PBEsol+DMFT gives Ag3 Al3 Co1 (space group R3m) a calculated band gap of 0.00 eV.

rev-vdW-DF2 gives Nb1 S2 Se1 Sn1 Te1 (space group Cm) a calculated band gap of 0.00 eV.

HSE gives a (100)-oriented Be1 Hg1 Te5 Zn3 surface (space group Imm2) (4.3 Å film) a calculated band gap of 2.51 eV.

DFT-LDA gives a 2D slab of ordered Sn$_{0.5}$Ge$_{0.5}$Te (space group Pmc2$_{1}$) (2 layers) (remark: doubtful: the cells may differ in a second way, such as a distortion that only some of them made, so their differences needn't come from the stated change) a calculated band gap of 0.53 eV.

GGA-PBEsol gives Rh3Pt (space group P4/mmm) a calculated band gap of 0.00 eV.

HSEsol gives a (100)-oriented ordered In$_{0.8}$Ga$_{0.2}$P$_{0.6}$As$_{0.4}$ surface (space group Imm2) (6.2 Å film) a calculated band gap of 1.13 eV.

MS1 predicts that the (100) surface of NaAg2Cl3 (space group I4/mmm) (9.7 Å film) has a calculated band gap of 1.92 eV.

WC gives a (001) surface slab of Mo1 Ni2 (about 8 Å thick ({0001} on the underlying hexagonal axes)) a calculated band gap of 0.00 eV.

WC gives potassium aurate (space group Cmcm) a calculated band gap of 1.42 eV.

MS0 gives a 2D slab of Mg1 O8 Pt3 (space group R$\bar{3}$m) (2 layers) a calculated band gap of 0.00 eV.

r²SCAN gives a (110)-oriented C2 N3 Ti8 surface (space group C2/m) (5.1 Å film) a calculated band gap of 0.00 eV.

HSE gives a (311)-oriented molybdenum dioxide surface (space group Fm$\bar{3}$m) (8.9 Å film) a calculated band gap of 1.91 eV.

PBEsol+DMFT gives P1 Se2 Ti2 (space group R$\bar{3}$m) a calculated band gap of 0.00 eV.

GGA-PBEsol gives a (010)-oriented Au1 Na1 Se2 surface (space group P2$_{1}$/c) (16.7 Å film) (remark: doubtful: the gap is so narrow that the bands may be crossed or inverted) a calculated band gap of 0.14 eV.

HSE12 predicts that the (100) surface of BaCu2GaS4 (space group I-42m) (15.8 Å film) has a calculated band gap of 0.00 eV.

GGA-PBEsol predicts that the (010) surface of Ti4In (space group Immm) (7.8 Å film) has a calculated band gap of 0.00 eV.

HSEsol gives Sb8 Se2 Te1 (space group C2/m) a calculated band gap of 0.00 eV.

r²SCAN gives a (110) surface slab of lanthanum antimonide (about 15 Å thick, with Y for the outermost La) a calculated band gap of 0.00 eV.

revPBE0 gives ordered Ga$_{0.6}$Al$_{0.4}$As$_{0.4}$P$_{0.6}$ (space group F222) a calculated band gap of 2.73 eV.

HSE predicts that a (001) surface slab of Mg1 Na1 O2 Rb1 (about 9 Å thick (on the ordered crystal's own axes), with Tl for the outermost Rb) has a calculated band gap of 3.13 eV.

HSE predicts that the (110) surface of Sc2NbZn (space group P4/mmm) (8.7 Å film) has a calculated band gap of 0.00 eV.

r²SCAN predicts that a (11$\bar{2}$0)-oriented Al1 Cu1 Ti1 surface (space group P$\bar{6}$m2) (4.2 Å film) has a calculated band gap of 0.00 eV.

GGA-PBEsol predicts that Co1 Pt4 V5 (space group P4/mmm) has a calculated band gap of 0.00 eV.

MS1 gives O3 Sr1 (space group Aea2) a calculated band gap of 3.03 eV.